First-principles data

Crystal; System; Method; Remark; Binding energy (positive if bound) relative to 2 separate atoms of interstitial H 2.1 Å into the amorphous Al2O3 (Fermi level at the VBM of amorphous Al2O3) [eV]
an O vacancy with added 2 H near the interface of amorphous Al2O3 on amorphous SiO2; 2.6 Å into the amorphous Al2O3 from interface 1; HSE06 hybrid DFT; "one site in one model; a nearby site is lower; a lower state of another sort isn't counted; a lower structure may be missing; the passivant doesn't stay bonded at the defect; an unsure charge correction; not checked against measurements"; -0.05